FeMgY in C2/m
functional: r2SCAN + SOC
orbital contribution to the Y magnetic moment with spins oriented along [−0.36 0 1]: -0.003 μB
orbital contribution to the Fe magnetic moment with spins oriented along [−0.36 0 1]: 0.054 μB
μ_orb of Y (spins ∥ b): -0.009 μB
μ_orb of Fe (spins ∥ b): 0.052 μB

LuMnPO in Pmc21
functional: r2SCAN + SOC
manganese orbital moment m_orb for S ∥ a: 0.004 μB
μ_orb of Mn (spins ∥ b): 0.003 μB

Mn2Si in I4/mmm
functional: r2SCAN + SOC
orbital magnetic moment of manganese with spins along c: 0.015 μB
manganese orbital moment m_orb for S ∥ a: 0.014 μB

LaNiRhSi2 in I-4m2
functional: r2SCAN + SOC
orbital magnetic moment of lanthanum with spins along c: 0.008 μB
orbital magnetic moment of rhodium with spins along c: 0.035 μB
orbital magnetic moment of silicon with spins along c: -0.001 μB
lanthanum orbital moment m_orb for S ∥ a: 0.003 μB
nickel orbital moment m_orb for S ∥ a: 0.019 μB

Co2MgNb2 in P4/mbm
functional: r2SCAN + SOC
orbital magnetic moment of niobium with spins along c: 0.006 μB

Mn2Pt3Ti in Cmmm
functional: r2SCAN + SOC
μ_orb of Ti (spins ∥ b): 0.016 μB
orbital magnetic moment of titanium with spins along c: -0.002 μB

Ca3Mn2O6 in I4/mmm
functional: r2SCAN + SOC
m_orb(Mn) for M ∥ [1 −1 0]: -0.002 μB

Mn2RhTe6 in P-31m
functional: r2SCAN + SOC
orbital magnetic moment of manganese with spins along c: 0.062 μB
orbital magnetic moment of tellurium with spins along c: 0.030 μB
m_orb(Te) for M ∥ [1 −1 0]: 0.026 μB

CoIr in C2/m
functional: r2SCAN + SOC
orbital contribution to the Ir magnetic moment with spins oriented along [−0.40 0 1]: 0.034 μB
μ_orb of Co (spins ∥ b): 0.099 μB
μ_orb of Ir (spins ∥ b): 0.072 μB

BiFeO6Sr2 in P21/c
functional: r2SCAN + SOC
orbital contribution to the Fe magnetic moment with spins oriented along [1 0 0.10]: 0.015 μB

CrCo2Pd9 in P4/mmm
functional: r2SCAN + SOC
orbital magnetic moment of chromium with spins along c: 0.019 μB
chromium orbital moment m_orb for S ∥ a: 0.011 μB
cobalt orbital moment m_orb for S ∥ a: 0.086 μB

Sc2FeCo2 in Immm
functional: r2SCAN + SOC
orbital magnetic moment of iron with spins along c: 0.045 μB
μ_orb of Fe (spins ∥ b): 0.051 μB

B4CrTh in Pbam
functional: r2SCAN + SOC
μ_orb of Th (spins ∥ b): -0.004 μB
thorium orbital moment m_orb for S ∥ a: -0.004 μB

B2Fe3Ni in Fmm2
functional: r2SCAN + SOC
orbital magnetic moment of nickel with spins along c: 0.014 μB
nickel orbital moment m_orb for S ∥ a: 0.020 μB

SrCr2As2 in I4/mmm
functional: r2SCAN + SOC
orbital magnetic moment of chromium with spins along c: -0.008 μB
chromium orbital moment m_orb for S ∥ a: -0.012 μB

Se2V in R-3m
functional: r2SCAN + SOC
orbital magnetic moment of selenium with spins along c: 0.004 μB
selenium orbital moment m_orb for S ∥ a: 0.009 μB